{"formula": "Al₃BP₃Sb", "sg": "P3m1", "case": "pressure: 2 GPa", "xc": "HSE", "volume [Å³ per atom]": 20}
{"formula": "SnSrBa", "sg": "F-43m", "xc": "r²SCAN", "energy of formation [eV per atom]": -0.7}
{"formula": "InZr₄SiC₂", "sg": "P-6m2", "xc": "r²SCAN", "volume [Å³ per atom]": 17}
{"formula": "PbCdF₆", "sg": "R-3", "case": "in the CdRhF₆ lattice", "xc": "HSE", "theoretical smallest direct gap [eV]": 4.539}